First-principles data

the RPA on a second structure type (on r²SCAN's orbitals) gives RhSr2 [Fm-3m, No. 225] a RPA relative energy of the rutile structure of 10 meV atom⁻¹ and an unsigned energy difference vs. the rutile (C4) structure type within the RPA of 10 meV atom⁻¹.